First-principles data

Sn2Ge in P-3 was studied in r²SCAN, where its theoretical density equals 5.53 g/cm^3, its E_hull (compound itself excluded from the hull) equals 41 meV per atom, its crystal binding energy relative to isolated atoms equals 3.43 eV atom⁻¹ and its Fermi-level density of states equals 0.16 per eV per atom.

Within HSE06, Fe10CoMg4O20 in I4_1/a is found to have a theoretical density of 4.57 g/cm^3 and an E_hull (compound itself excluded from the hull) of 38 meV per atom.

BiY2Se in P6_3/mmc was studied in r²SCAN, where its theoretical density equals 6.98 g/cm^3, its crystal binding energy relative to isolated atoms equals 4.80 eV atom⁻¹ and its Fermi-level density of states equals 0.48 per eV per atom.

BiCd2Mn2InTe4 in Imm2 was studied in r2SCAN+rVV10, where its net spin moment equals 0.00 Bohr magnetons per atom.

Within HSE06, AlMnO3 in Pnma is found to have a calculated lowest direct bandgap of 3.42 eV, a theoretical density of 4.46 g/cm^3 and an E_hull (compound itself excluded from the hull) of 40 meV per atom.

Within r²SCAN, spinel MgDy2S4 is found to have a volume per atom of 24.6 A^3/atom.

Sc2LaGe3 in P-1 was studied in r²SCAN, where its theoretical density equals 5.58 g/cm^3, its E_hull (compound itself excluded from the hull) equals 73 meV per atom, its crystal binding energy relative to isolated atoms equals 4.79 eV atom⁻¹ and its Fermi-level density of states equals 0.51 per eV per atom.

Hf2GeO2 in R-3m was studied in r²SCAN, where its formation energy equals -2.38 eV atom⁻¹.